{"formula": "ScHf2Si2", "sg": "P4/mbm", "case": "(100) surface, 14.0 Å film", "xc": "HSE06 hybrid DFT", "density of states within about 0.2 eV of the Fermi level [states/eV per atom]": 0.723}
{"formula": "S3SnSr2", "sg": "No. 15", "xc": "DFT-LDA", "volume [Å³ per atom]": 25.1}
{"formula": "Al2SiTe", "sg": "I-42d", "case": "(110) surface, 6.3 Å film", "xc": "HSE06 hybrid DFT", "calculated smallest direct gap [eV]": 0.492}
{"formula": "In2Ga3As3Sb2", "sg": "Cm", "case": "Te substituting for As (site 1 of 3), 1 in 9", "xc": "optB88-vdW", "calculated gap between filled and empty levels [eV]": 0.000}
{"formula": "Al4InN8Sc3", "sg": "No. 8", "case": "Sn_Al (site 4 of 4), substituted fraction x = 1/8", "xc": "r2SCAN meta-GGA", "lattice constant a [Å]": 20.14, "lattice constant b [Å]": 3.066, "lattice constant c [Å]": 5.342, "mean distance from the doped site to its 6 nearest neighbours [Å]": 2.193, "change in volume per atom [%]": 2.150}
{"formula": "MoNbSe6W", "sg": "No. 8", "xc": "rVV10", "density of states within about 0.2 eV of the Fermi level [states/eV per atom]": 0.446}
{"formula": "Al5As6Ga", "sg": "No. 3", "xc": "TPSS", "calculated widest gap near the Fermi level [eV]": 1.513, "calculated gap between filled and empty levels [eV]": 1.513}
{"formula": "CHfNTa(11-20)", "sg": "No. 166", "case": "6.3 Å thick film", "xc": "r2SCAN meta-GGA", "surface energy [J/m²]": 3.14}
{"formula": "CdZn2HgSe4", "sg": "I-4", "xc": "PET-OMat-S (machine-learned potential)", "bulk modulus [GPa]": 49}
{"formula": "Ga2OTi3", "sg": "No. 213", "xc": "DFT (PBEsol)", "formation energy [eV per atom]": -1.32}
{"formula": "AuCuGa2La(1 1 0)", "sg": "No. 129", "case": "8.7 Å thick film", "xc": "r2SCAN meta-GGA", "work function [eV]": 3.90}
{"formula": "BaGaPd", "case": "(110) slab, thickness t ≈ 10 Å (ordered-cell indices), Ca substitution at the outermost Ba sites", "xc": "WC", "work function [eV]": 2.10}